Calculated properties

Q: What does HISS give for Ba2Ir2Al7In (P2/m)?
A: The mixing enthalpy with respect to Pmma BaIrIn4 and Pmma BaIrAl4 is 62.04 meV per atom.